Calculated properties

HSE predicts that CsNaS in P4₂/mmc has a formation enthalpy of -0.9 eV atom⁻¹.
rMS-RPBEl predicts that Cr₃W₅ in Im3̄m has a formation enthalpy of 0.1 eV atom⁻¹.
SevenNet-l3i5 (machine-learned potential) gives Pt₅ZnSe in P4/mmm a formation enthalpy of -0.2 eV atom⁻¹.
HSE06+D3(BJ) predicts that ordered In₀.₅Ga₀.₅S₀.₅Se₀.₅ in R3m has a formation enthalpy of -0.7 eV atom⁻¹.
SG4 predicts that Pd₃AgCu₂ in P4/mmm has a formation enthalpy of -0.1 eV atom⁻¹.
AM05 predicts that ZrMo₂VSi₄ in Pmm2 (remark: doubtful: it includes the strain energy of another functional's geometry) has a formation enthalpy of -0.4 eV atom⁻¹.
optB88-vdW predicts that Mo₃In in P4/mmm has a formation enthalpy of 0.3 eV atom⁻¹.
MS2 gives ZrRhAl₂ in Cmcm (remark: doubtful: it includes the strain energy of another functional's geometry) a formation enthalpy of -0.8 eV atom⁻¹.
r²SCAN predicts that TiCrIr₆ in P4/mmm has a formation enthalpy of -0.5 eV atom⁻¹.
r²SCAN predicts that ordered Hg₀.₈Cd₀.₂Se₀.₂Te₀.₈ in R3m has a formation enthalpy of -0.3 eV atom⁻¹.
r²SCAN predicts that Rb₂NaRhI₆ in P3̄m1 has a formation enthalpy of -1.2 eV atom⁻¹.
PET-OMat-S (machine-learned potential) gives Nb₂Pt in I4/mcm a formation enthalpy of -0.4 eV atom⁻¹.
SevenNet-l3i5 (machine-learned potential) predicts that MnCo₃ in R3̄m has a formation enthalpy of 0.1 eV atom⁻¹.
Experiment gives AgGaS2 (I-42d) a formation enthalpy of -302.8 kJ/mol, or -0.7846 eV/atom (298 K, EMF). vdW-DF3-opt1 gives AgGaS2 in R3m a formation enthalpy of -0.4 eV atom⁻¹.
r²SCAN gives In₂SnTe in I4̄2d a formation enthalpy of -0.2 eV atom⁻¹.
r²SCAN predicts that MgRuAl in Pmmm has a formation enthalpy of -0.3 eV atom⁻¹.
GGA-PBEsol predicts that Ga4PAs2Sb in R3m has a formation enthalpy of -0.2 eV atom⁻¹.
BEEF-vdW gives Zr₄C₂AsSe in P6̄m2 a formation enthalpy of -1.1 eV atom⁻¹.
LDA gives RbCaIrH6 in F-43m a formation enthalpy of -0.6 eV atom⁻¹.
r²SCAN gives ordered Mg₀.₇₅Zn₀.₂₅O in P3m1 a formation enthalpy of -2.6 eV atom⁻¹.
RPA@r2SCAN predicts that LiMgGaO₃ in Imm2 has a formation enthalpy of -2.5 eV atom⁻¹.
revTPSS predicts that Rh₂GaGe in Fm3̄m has a formation enthalpy of -0.6 eV atom⁻¹.
RPA@r2SCAN gives BaPd2 in P6/mmm (remark: doubtful: it includes the strain energy of another functional's geometry) a formation enthalpy of -0.5 eV atom⁻¹.
PET-OMAD-S (machine-learned potential) gives CaScAu₂Ga₂ in P3̄m1 a formation enthalpy of -0.8 eV atom⁻¹.